First-principles data

Q: What does r²SCAN give for neutral interstitial O (Oᵢ) in Ta₅WMo₆ [Immm] (24-atom supercell)?
A: The largest displacement of a host atom is 0.342 angstrom.